| crystal | symmetry | method | lowest direct band-to-band transition energy minus band gap in DD-r2SCANH [eV] |
|---|---|---|---|
| Ge1 Hf1 O6 Sr2 | P4/mbm | DD-r2SCANH with spin-orbit coupling | 0.00 |
| Ag3BiS3 | P-1 | DD-r2SCANH with spin-orbit coupling | 0.13 |
| NaCuO | I4/mmm | DD-r2SCANH with spin-orbit coupling | 0.18 |
| RaSr2Cl6 | Immm | DD-r2SCANH with spin-orbit coupling | 0.14 |
| N3 P1 Si1 | Cc | DD-r2SCANH | 0.08 |
| MgF2·4H2O | I4/m | DD-r2SCANH | 0.09 |
| Ca2 Cl7 Cs3 | I4/mmm | DD-r2SCANH with spin-orbit coupling | 0.11 |
| B5 Ba2 Li1 O10 | P21/m | DD-r2SCANH with spin-orbit coupling | 0.28 |
| O3 Se1 Sr1 | P21/m | DD-r2SCANH with spin-orbit coupling | 0.00 |
| stannite Cu2MgSnS4 | - | DD-r2SCANH with spin-orbit coupling | 0.00 |
| Cs2 F6 In1 Sc1 | Fm-3m | DD-r2SCANH with spin-orbit coupling | 0.26 |
| barite-type BaBeF4 | - | DD-r2SCANH with spin-orbit coupling | 0.00 |